First-principles data

crystal	space group	case	functional	result
monoclinic Cu₂NiO₂	C2/c	at 300 K	r²SCAN+U	median v_g of heat-carrying phonons along the κ_max direction 1.9 km s⁻¹; median lifetime of heat-carrying phonons along the direction of highest thermal conductivity 6.1 ps
BiMn(BO3)2	P-1	-	r²SCAN+U and HSE06	frequency ω of the strongest infrared-active mode 1160 cm-1; band strength A of the most intense IR absorption 3283 km/mol; sum of infrared (IR) band intensities 10869 km/mol; maximum polar LO phonon wavenumber 1386 cm-1
cubic LiMg₂Ga	Fm3̄m	-	HSE06 + spin-orbit coupling	intrinsic carrier concentration at room temperature 1.2e+21 cm⁻³; intrinsic carrier concentration at 600 K 1.2e+21 cm⁻³; intrinsic carrier concentration at 900 K 1.3e+21 cm⁻³
orthorhombic Fe₅Ir	Cmmm	-	DFT-PBEsol	current-weighted electron mean free path at room temperature 7.4 nm; current spin polarization (majority spin positive) 20 %
tetragonal Hf₃Al₂	P4₂/mnm	-	DFT-r2SCAN	dω_max/dP 4.7 cm-1/GPa; −∂ln ν/∂ln V for the topmost phonon mode 1.42; minimum mode Grüneisen parameter for frequencies at or above 50 cm-1 0.8; modulus of volume elasticity 122 GPa
SrVSiO5	C2/c	-	r²SCAN+U	Si–O nearest-neighbor distance 1.64 angstrom; V–O nearest-neighbor distance 1.81 angstrom; Sr–O nearest-neighbor distance 2.48 angstrom
1T-hafnium disulfide	P3̄m1	at 600 K	r²SCAN+rVV10	median group velocity of heat-carrying phonons along the direction of lowest thermal conductivity 1.5 km s⁻¹; median τ of heat-carrying phonons along the direction of lowest κ 36 ps
trigonal BaSnTeO₆	P312	-	DFT-r2SCAN	total (electronic + ionic) dielectric constant 9.3
monoclinic FeTh₂S₅	C2/c	at 600 K	DFT-r2SCAN	frequency below which phonons contribute 50% of κ_L in 100 nm grains 42 cm-1; frequency below which phonons contribute 90% of κ_L in 100 nm grains 130 cm-1
Ag2ZnSiS4	Pmn21	holes	HSE06 + spin-orbit coupling	Seebeck coefficient (1e+18 cm⁻³ doping, 900 K) 717 μV K⁻¹; Seebeck coefficient (1e+19 cm⁻³ doping, 900 K) 519 μV K⁻¹; Seebeck coefficient (1e+20 cm⁻³ doping, 900 K) 322 μV K⁻¹; Seebeck coefficient (1e+21 cm⁻³ doping, 900 K) 139 μV K⁻¹
trigonal Li₂CeP₂	P3̄m1	at 300 K	DFT-r2SCAN	intragranular κ_lat along the a axis (grain size 100 nm) 6.6 W/mK; lattice thermal conductivity κ_L of an individual 100 nm crystallite along the b axis 6.6 W/mK; grain-interior phonon thermal conductivity parallel to c at 100 nm grain size 2.6 W/mK
SrIr2Ge2	I4/mmm	-	HSE06 + spin-orbit coupling	undoped conductivity σ divided by scattering time τ at room temperature 380 ×10¹⁸ per Ω m s; undoped conductivity σ divided by scattering time τ at 600 K 380 ×10¹⁸ per Ω m s; undoped conductivity σ divided by scattering time τ at 900 K 380 ×10¹⁸ per Ω m s